Computed values

According to HSE06 ΔSCF on r2SCAN geometries, a fluorine–strontium defect pair (F$_\text{i}$–Sr$_\text{Hf}$) in monoclinic HfO$_{2}$ in P2$_{1}$/c (charge -3, atom: O with 3 Hf at 1.97 to 2.85 Å, 1 O at 2.39 Å, 1 F at 2.41 Å and 1 Sr at 2.41 Å, 2.4 Å from the defect) (remark: such values missed their lab check) has an O 1s BE shift referenced to the same crystallographic site in the pristine host of -1.53 eV and an O 1s XPS chemical shift vs. the mean of all oxygen sites in the defect-free crystal of -1.79 eV. According to HSE06 on r2SCAN geometries, an O atom (bonded to 2 Ga and 2 Zn; 2.74 Å from the defect) at an O vacancy (charge 0; the missing O was bonded to 1 Ga and 3 Zn; nearest metals Ga at 1.4 Å, Zn at 1.6 Å, Zn at 2.2 Å, Zn at 2.3 Å and Zn at 3.2 Å) in Ga-Zn-O in the amorphous phase (Ga:Zn at. ratio 1:2) (remark: such values missed their lab check; a learned potential made the glass) has an electric quadrupole coupling constant C_Q of the O-17 nucleus of -3.51 MHz. At the HSE06 ΔSCF on r2SCAN geometries level, Ge on Si's site next to Hf on Si's site in β-Si3N4 in P63/m (charge -2, atom: N with 1 Si at 1.65 Å, 1 Hf at 1.92 Å and 1 Ge at 1.93 Å, 1.8 Å from the defect) (remark: such values missed their lab check) shows a N 1s BE shift referenced to the same crystallographic site in the pristine host of -2.82 eV and a N 1s XPS chemical shift vs. the mean of all nitrogen sites in the defect-free crystal of -2.72 eV. At the hybrid DFT (HSE06) level, substitutional beryllium (BeC) in cubic C in Fd$\bar{3}$m (charge +1, spin 3/2, about Td symmetry, nucleus: C with 4 C at 1.54 Å, 4.36 Å from the atom with the most spin, mean of 12 alike) shows an isotropic ¹³C hyperfine coupling constant of -1.22 MHz, a ¹³C anisotropic hyperfine parameter b (A∥ = a + 2b) of 0.23 MHz, a spin density integrated over the atom's Voronoi cell of 0.001 electrons and a spin-up minus spin-down p occupation in the atom's PAW sphere of 0.001 electrons.